Task: estimate the r2SCAN+rVV10 result for CsPr2Ag3Te5 (Cmcm) (remark: 4f levels left out).
Answer: E_hull 0.0 meV/atom, volumetric mass density 6.45 g/cm3 and formation energy E_f calculated with spin–orbit coupling (SOC) -1.062 eV/atom

Task: estimate the r2SCAN+rVV10 result for HNa₂PS₄ (Pmn2₁, no. 31).
Answer: electron effective mass along [001] 0.50 mₑ, m_e* along b 0.93 mₑ and electron effective mass along a 1.8 mₑ

Q: What does r²SCAN give for Ca₃Sn₅Zn₆ (Pmmn, no. 59)?
A: The distance between nearest zinc atoms is 2.58 Å, the distance between the nearest zinc and tin atoms is 2.64 Å, the distance between the nearest calcium and tin atoms is 3.24 Å and the distance between the nearest calcium and zinc atoms is 3.31 Å.

Task: estimate the r²SCAN result for La8MgAg2 (C2/m).
Answer: shear modulus 15.3 GPa, E 40.0 GPa, Poisson ratio 0.30, volumetric mass density 6.22 g/cm3, B 33.7 GPa and A^U 0.97

Q: What does r²SCAN give for AgCNaO₃ (C2/c, no. 15)?
A: The avg. Bader charge (Na) is 0.90 e, the avg. Bader charge (Ag) is 0.56 e, the avg. Bader charge (C) is 2.35 e and the avg. Bader charge (O) is -1.27 e.

Task: estimate the r²SCAN result for GeSbSc₂ (Cmcm, no. 63).
Answer: ω_p 2.56 eV, RMS Fermi velocity 4.21 ×10⁵ m/s, interconnect figure of merit ρλ 32.7 ×10⁻¹⁶ Ω m², lowest plasma frequency ω_p 1.60 eV, largest intraband plasma frequency 3.46 eV and resistivity × MFP along the best axis 17.3 ×10⁻¹⁶ Ω m²

Task: estimate the r²SCAN result for Np₂O₅Se₂Zr₂ (I4/mmm, no. 139).
Answer: Np magnetic moment 3.53 μ_B and Se magnetic moment -0.04 μ_B

Q: What does r2SCAN+rVV10 give for Br₇In₂KSn₂ (Imm2, no. 44)?
A: The E_hull is 89 meV/atom, the cohesive energy per atom is 2.89 eV/atom, the volumetric mass density is 4.03 g/cm3 and the formation energy E_f calculated with spin–orbit coupling (SOC) is -0.919 eV/atom.